180° DW on (100) in o-HfO₂ (Pca21), with the tetragonal pattern kept and the polar layers shifted by half a cell by LDA on r2SCAN+rVV10 geometries (remark: not checked against measurements; the top may be too high, as the path runs back on itself) → barrier for the whole wall to move one step (with oxygen staying in its cation tetrahedron) 16.5 mJ/m²
180-degree domain wall lying in the (100) plane of tetragonal BaTiO₃, under -0.5% biaxial strain in the plane normal to the polar axis by HSE06 on r2SCAN+rVV10 geometries (remark: not checked against measurements; may not be converged with the cell's length) → barrier for the whole wall to move one step 27.9 mJ/m²
180-degree domain wall lying in the (110) plane of tetragonal KNbO₃, under -1% biaxial strain in the plane normal to the polar axis by HSE06 on r2SCAN+rVV10 geometries (remark: not checked against measurements; the path didn't fully converge; may not be converged with the cell's length) → barrier for the whole wall to move one step 85.6 mJ/m²